Computed values

- α-cristobalite SiO2(101) surface with a single-silanol density of 4.9 nm⁻², reaction O-ZnCl* + Sb(SiMe3)3 → O-Zn(Sb(SiMe3)2)* + SiMe3Cl (ligand swap with a co-reactant; following O-H* + ZnCl2 → O-ZnCl* + HCl; the grafted Zn is bonded to one O and one OH of the surface), cell cross-section 1.63 nm² parallel to the surface: RPBE//r2SCAN+rVV10 (remark: not checked against measurements; a lower path may exist) activation energy with respect to the adsorbed reactant 1.24 eV, transition-state energy relative to the separated reactants 1.07 eV, reverse activation barrier measured from the adsorbed final state 1.13 eV
- thermal ALD of W on W(110) from WH2Cp2, then O3, then H2, doses: 10 Pa for 2 s then 100 Pa for 10 s then 100 Pa for 10 s, with 5 s purges: a mean-field microkinetic model on RPBE//rev-vdW-DF2 (worse than guessing on published processes) (remark: this model missed its lab check; the precursor already loosens a ligand as it lands; the model has no sink for the precursor's carbon, so any that stays limits growth; saturation is unsure, as dense layers rebuild the surface) ALD window lower temperature limit, 50–400 °C scan 325 °C
- the gas-phase protolysis In(CH3)3 + PH3 → In(CH3)2(PH2) + CH4: ωB97M-V//ωB97X-D3(BJ) ΔrH(298 K) -75.7 kJ mol⁻¹, Gibbs free energy of the products relative to the reactants at 100 °C and 1 bar -72.2 kJ mol⁻¹, Gibbs free energy of the products relative to the reactants at 200 °C and 1 bar -71.4 kJ mol⁻¹, Gibbs free energy of the products relative to the reactants at 300 °C and 1 bar -70.6 kJ mol⁻¹, Gibbs free energy of the products relative to the reactants at 400 °C and 1 bar -69.8 kJ mol⁻¹
- reaction Zr(CH3C(CH2)CH3)Cl3* → ZrCl3* + CH3C(CH2)CH3* on Al-terminated D023-ZrAl3(110): RPBE//rev-vdW-DF2 activation energy from the adsorbed reactant 1.08 eV
- reaction Ru(EtCp)(dmpd)* → Ru(EtCp)* + dmpd* on Ru(10-15) precovered with 5.9 O per nm², 1.69 nm² cell, dmpd: 2,4-dimethylpentadienyl: rev-vdW-DF2 (remark: this method missed its lab check on clean surfaces' barriers; the barrier may be far too high, as the path may not begin at the reactant's lowest pose; the layer rearranges into a higher form than its reference, and a lower one may exist; the search may have missed a lower arrangement of the layer; the clean surface was searched harder than the layer) ΔΔE_TS (covered − clean, each vs. gas phase) 1.62 eV
- Ta(CH3)(NH)Cl2* → Ta(CH3)Cl2* + NH* on TaN(10-11) (ε phase, N-term.): r2SCAN+rVV10//rev-vdW-DF2 (remark: the same calculation in rev-vdW-DF2 missed its lab check; the saddle has no imaginary mode on a rigid slab; the barrier may be far too high, as the path may not begin at the reactant's lowest pose) activation energy from the adsorbed reactant 0.78 eV
- Al(N(CH3)2)3 adsorbed on Al-terminated θ-CuAl2(001) precovered with 3.8 N(CH3)2 per nm², 1.83 nm² cell: r2SCAN+rVV10//rev-vdW-DF2 (remark: the same calculation in rev-vdW-DF2 missed its lab check on clean surfaces; the surface itself rearranges; the layer rearranges into a higher form than its reference, and a lower one may exist) chemisorption or physisorption energy (negative if bound) -0.74 eV, ΔΔE_ads vs. clean surface (positive = weaker binding) 2.18 eV
- dissociation of adsorbed Mo((CH3)3CN)2Cl2 into Mo((CH3)3CN)Cl2* plus (CH3)3CN* on molybdenum ((110) facet) preloaded with 11.4 Si per square nanometre, 1.75 nm² of surface per periodic cell: rev-vdW-DF2 (remark: this method missed its lab check on clean surfaces' barriers; the barrier may be too high, as the path starts above the reactants' lowest state; the surface itself rearranges; the clean surface was searched harder than the layer) ΔΔE_TS (covered − clean, each vs. gas phase) 3.45 eV